Task: estimate the r2SCAN+rVV10 result for CoGeNS2 in No. 7.
Answer: calculated band gap 0.00 eV

Q: What does HSEsol give for Rb2ZnSb2Te5 in No. 58?
A: The calculated band gap is 1.03 eV.

Q: What does r2SCAN+rVV10 give for PdIn2GeTe5 in No. 11?
A: The calculated band gap is 0.00 eV.

Task: estimate the r2SCAN result for Co6GaGe in No. 187.
Answer: calculated band gap 0.00 eV

Task: estimate the HSE06 result for zircon-type ScAsO4 in I41/amd.
Answer: calculated band gap 6.00 eV

Task: estimate the HSEsol result for Pd2TiO4 in P2/m.
Answer: calculated band gap 1.10 eV

Q: What does r2SCAN give for CuIn3Si2 in Pbcm?
A: The calculated band gap is 0.00 eV.

Task: estimate the r2SCAN+rVV10 result for TiSe3 in No. 11 (NSP calculation).
Answer: calculated band gap 0.18 eV